First-principles data

At the optB86b-vdW level, Si_P in NiAs-type AlP (space group P6₃/mmc) (x_Si = 4.17%) shows a density of states N(E) averaged over approximately EF ± 0.4 eV of 0.211 states/eV per atom.
At the HSE06 level, neutral V_Mn (site 1 of 2) in manganese platinum nitride (Mn₃PtN) (space group P4̄m2) (40-atom supercell, referenced to the pure elements) (remark: doubtful: it includes the strain energy of another functional's geometry) shows a formation energy E_f of 1.55 eV.
According to PBEsol, magnesium scandium manganese oxide (MgSc₂MnO₆) (space group R3̄) has a magnetization M of 0.30 μB/atom.
According to HSEsol, neutral Hᵢ in MgHfRhGa intermetallic (space group F4̄3m) (32 atoms per supercell) has a density of states N(E) averaged over approximately EF ± 0.4 eV of 0.343 states/eV per atom.
At the PBEsol level, Zn substituting for Al in FePdAl2 (space group P4/mmm) (1 in 16) shows a substitution energy E_sub of 1.00 eV.
According to SevenNet-0 (machine-learned potential), platinum tin sulfide (PtSnS) (space group Pca2₁) has a frequency of the lowest Γ-point optical mode (negative values denote imaginary frequencies) of 57.35 cm^-1.
According to MS-B86bl, the (112̄0) face of rubidium platinum arsenide (Rb₄PtAs₂) (space group R3̄m) (8.7 Å thin film) (remark: doubtful: it includes the strain energy of another functional's geometry) has a specific surface energy of 0.23 J m-2.
According to SCAN, zirconium aluminum niobium carbide (ZrAlNb₂C₃) (space group Cm) has a density of states N(E) averaged over approximately EF ± 0.4 eV of 0.332 states/eV per atom.